Simulation summary

PBEsol ΔSCF on HSE06 geometries run on HfO2 on Si(001), Si atom (bonded to 1 O at 1.60 Å and 3 Si at 2.33 to 2.53 Å; bonded to the added O; 0.5 Å into the Si from the interface) at a Si dangling bond (backed by three Si) with added O (charge -1; 0.1 Å into the amorphous HfO2 from the interface) in a stack (remark: atoms' shifts narrowly missed their lab check; one small model of the interface; the frozen core made Si's shifts 12% too large in test molecules) finished: core-level Si 2p binding-energy shift (relative to the same atom without the defect) = 0.35 eV, initial-state part of the Si 2p shift (relative to the same atom without the defect) = 0.25 eV, final-state (screening) part of the Si 2p shift (relative to the same atom without the defect) = 0.10 eV
HSE06 ΔSCF run on HfSiO4 on Si(001), Si atom (bonded to 3 O at 1.60 to 1.65 Å and 1 Si at 2.39 Å; 1.3 Å from the defect's centre; 6.2 Å into the amorphous HfSiO4 from the interface) at an O vacancy (charge 0; 5.7 Å into the amorphous HfSiO4 from the interface) in a stack (remark: atoms' shifts narrowly missed their lab check; one small model of the interface; the frozen core made Si's shifts 12% too large in test molecules; includes this model's interface dipole) finished: core-level Si 2p binding-energy shift (relative to the mean line inside the Si without the defect) = 2.52 eV
PBEsol ΔSCF on HSE06 geometries run on monoclinic HfO2(001)/amorphous SiO2 stack, Si atom (bonded to 4 O at 1.58 to 1.79 Å; 2.3 Å from the defect's centre; 6.2 Å into the amorphous SiO2 from the other interface) at an O vacancy (charge +2; 6.2 Å into the amorphous SiO2 from the interface) in a stack (remark: atoms' shifts narrowly missed their lab check; one small model of the interface; includes a wider rearrangement of the stack; not converged with the cell's size; the frozen core made Si's shifts 12% too large in test molecules) finished: core-level Si 2p binding-energy shift (relative to the same atom without the defect) = 1.68 eV, initial-state part of the Si 2p shift (relative to the same atom without the defect) = 1.78 eV, final-state (screening) part of the Si 2p shift (relative to the same atom without the defect) = -0.10 eV
r²SCAN ΔSCF on HSE06 geometries run on SiO2 on Si0.5Ge0.5(001) strained to Si, Si atom (bonded to 1 H at 1.62 Å, 2 Si at 2.33 to 2.34 Å and 2 Ge at 2.37 to 2.58 Å; bonded to the added H; 8.9 Å into the Si0.5Ge0.5 from the interface) at interstitial H (charge -1; 7.9 Å into the Si0.5Ge0.5 from the interface) in a stack (remark: atoms' shifts narrowly missed their lab check; one small model of the interface; the alloy is an ordered stand-in; the frozen core made Si's shifts 12% too large in test molecules) finished: core-level Si 2p binding-energy shift (relative to the mean line inside the Si0.5Ge0.5 without the defect) = -0.45 eV